DFT results

DFT-r2SCAN predicts that a vanadium substitutional on hafnium in baddeleyite-type hafnium(IV) oxide (net spin 0 μB at charge +1 and 1 μB at charge 0) (remark: such values missed their lab check) has an emission width at 0 K (electron capture at charge +1) of 0.53 eV.